* Cu2ZnSnS4 (I-4), Be substituting for Zn, 1 in 4: DFT-r2SCAN lattice constant a 5.386 Å, lattice constant c 10.73 Å, mean distance from the doped site to its 4 nearest neighbours 2.154 Å, change in volume per atom -1.859 %
* tetragonal barium tungsten oxide: DFT-HSE06 calculated band gap 5.8 eV
* CGa2Nb3 (No. 213), (001) surface, 7.0 Å film: PET-OMAD-S (machine-learned potential) surface energy 2.5 J/m2
* Al2Ni10SSe3 (No. 38): r2SCAN+rVV10 volume 14 Å³/atom
* Ag4SiO4 (P42/n), (001) surface, 4.6 Å film: DFT-r2SCAN ionization energy 6.1 eV
* chromium tetraphosphide (CrP4) (No. 15): DFT-r2SCAN volume 15 Å³/atom
* Ti2Cr2C3 (C2/m), (001) surface, 14.4 Å film: mBEEF spin polarisation near the Fermi level 29.17 %, largest spin moment on one atom 2.542 μB
* MoTa5W6 (No. 71): SevenNet-0 (machine-learned potential) bulk modulus 262 GPa